Calculated properties

crystal & space group & case & functional & result & experiment \\
\hline
Zn3TlPAs2 & P-6m2 & biaxially strained by +0.5% in the (0001) plane & r2SCAN & a-axis length 3.972 Å; unit-cell parameter c 11.17 Å; mass per unit volume 6.327 g cm⁻³; avg. NN distance rNN 2.509 Å; shortest P–X distance (X in the first shell) 2.293 Å; maximum distance from P to its first-shell neighbors 2.409 Å & - \\
rock-salt VC & Fm-3m & external pressure of 6 GPa & PBEsol & a-axis length 4.105 Å; mass per unit volume 6.046 g cm⁻³; avg. NN distance rNN 2.052 Å; shortest C–X distance (X in the first shell) 2.052 Å; maximum distance from C to its first-shell neighbors 2.052 Å; (V − V0)/V0 -1.771 % & VC (face-centred cubic, Fm-3m) at ambient pressure: a = 4.192 Å, density = 5.77 g/cm³ \\